Simulation summary

| Compound | Symmetry | Method | Result |
|---|---|---|---|
| Sr2NiCu | #160 | r2SCAN meta-GGA | lowest zone-center optical phonon frequency (negative if imaginary) 72.62 cm-1 |
| CaSiP2 | #122 | TASK | CBM effective mass 0.62 m₀ |